{"formula": "Eu6TeO12", "sg": "R-3", "xc": "DFT-r2SCAN", "average partial charge on europium by Bader partitioning [e]": 2.06, "average partial charge on tellurium by Bader partitioning [e]": 3.39, "average partial charge on oxygen by Bader partitioning [e]": -1.31}